With r²SCAN+rVV10, we obtain for a surface Zn atom (bonded to 4 O, and to I of the adsorbate; 1.1 Å below the adsorbate-free surface's top heavy atom) beside the adsorbed product of the step O-H* + SnI4 → O-SnI3* + HI on hydroxylated w-ZnO(0001) with a bridging OH coverage of 5.6 nm⁻² (coverage 0.92 per nm²) (remark: the slab has an unscreened polarization field; the product may have lower forms) a shortest Zn–O bond length of 1.99 angstrom, a longest Zn–O bond length of 2.21 angstrom and a Zn–I bond length to the adsorbate of 2.89 angstrom.